DFT results

Compound  Case  Functional  Remark  Result
polar orthorhombic (Pca21) HfO2 with Ti on 6.25% of the cation sites  (111) film at -2% biaxial strain, one quasi-random Hf30Ti2O64 cell, uniform polarization reversal with the polar and spacer layers swapping roles  HSE06 on r²SCAN+rVV10 geometries  not checked against measurements  activation barrier for ferroelectric switching 38.9 meV per formula unit
wurtzite ZnO with Be on 8.33% of the cation sites  (0001) film at -2% biaxial strain, one quasi-random Zn44Be4O48 cell, uniform polarization reversal through the layered hexagonal structure  HSE06 on r²SCAN+rVV10 geometries  not checked against measurements  activation barrier for ferroelectric switching 329.3 meV per formula unit
AlN (wurtzite), Mg content 8.33% and Si content 8.33% of cation sites  (0001)-oriented film at +1% epitaxial strain, biaxial, one Al40Mg4Si4N48 special quasirandom structure, uniform switching through the hexagonal layered (h-BN-type) phase  LDA  not checked against measurements  activation barrier for ferroelectric switching 312.2 meV per formula unit; energy of the switched state referenced to the as-built state, dopants staying on the same sites 2.0 meV per formula unit; spontaneous polarization P_s (half the switched charge along c) 131.1 μC/cm2
polar orthorhombic (Pca21) ZrO2 with Ba on 6.25% of the cation sites and compensating vacancies on 3.12% of the O sites  (111) film at +2% biaxial strain, one quasi-random Zr30Ba2O62 cell, uniform polarization reversal with oxygen crossing the cation planes, through Pbcm  HSE06 on r²SCAN+rVV10 geometries  not checked against measurements; the polar phase is strongly distorted  activation barrier for ferroelectric switching 154.8 meV per formula unit
wurtzite GaN with Mg on 6.25% of the cation sites and W on 2.08% of the cation sites  stress-free, one quasi-random Ga44Mg3WN48 cell, lowest unconstrained path found for polarization reversal in 48 formula units  LDA  not checked against measurements  activation barrier for ferroelectric switching 107.4 meV per formula unit
HfO2:Y (Pca2₁, 6.25% cation-site substitution, 1.56% of O sites vacant for charge balance)  Hf30Y2O63 SQS (one configuration), (111) film strained biaxially by -3%, collective polarization reversal with role reversal of polar and spacer layers  r²SCAN+rVV10  not checked against measurements  activation barrier for ferroelectric switching 48.9 meV per formula unit; energy of the switched state referenced to the as-built state, dopants staying on the same sites 18.5 meV per formula unit; spontaneous polarization P_s (half the switched charge along c) 54.6 μC/cm2; out-of-plane spontaneous polarization 32.9 μC/cm2
wurtzite-type Al0.67Sc0.33N with yttrium substituted on 16.7% of the cation sites  (0001) film, in-plane biaxial strain +1%, a single quasi-random Al24Sc16Y8N48 configuration, best (lowest) unconstrained path found for reversing P in 48 f.u.  HSE06 on r²SCAN+rVV10 geometries  not checked against measurements  activation barrier for ferroelectric switching 36.7 meV per formula unit
polar orthorhombic (Pca21) HfO2 with Sn on 6.25% of the cation sites  (111) film, 0% biaxial strain, Hf30Sn2O64 SQS cell, homogeneous polarization switching via the tetragonal phase  PBEsol  not checked against measurements  activation barrier for ferroelectric switching 75.8 meV per formula unit; energy of the switched state referenced to the as-built state, dopants staying on the same sites 0.6 meV per formula unit; spontaneous polarization P_s (half the switched charge along c) 52.9 μC/cm2